Within HSE06, C incorporated on the O sublattice in α-Al$_{2}$O$_{3}$ (overall spin moment 1 μB when the defect charge is -1, 0 μB when it is -2, metastable arrangement when it is -1) is found to have a configuration-coordinate difference ΔQ between the q = -1 and q = -2 equilibrium geometries of 1.56 amu^½ Å and a maximum displacement of any atom between the q = -1 and q = -2 geometries of 0.12 Å. A surface N atom (bonded to 3 Al, and to Ta of the adsorbate; 0.2 Å above the adsorbate-free surface's top heavy atom) beside reacted Ta(NMe2)5 (split into C8H24N4Ta (on Al and N) and C2H6N (on Al)) on bare AlN(10$\bar{1}$0) surface (at a coverage of 0.59/nm²) was studied in r²SCAN on r²SCAN+rVV10 geometries (remark: other products may be lower), where its Bader effective charge of nitrogen in the ground state equals -2.06 e and its final-state Bader charge of N, including the core-hole charge equals -1.61 e.